First-principles data

Formula & Symmetry & Theory & Magnetic moment per atom [μB/atom] \\
\hline
defect chalcopyrite CdIn$_2$Te$_4$ & - & r2SCAN+rVV10 & 0.00 \\
LaAgZnAs$_2$ & P3m1 & HSE06 & 0.00 \\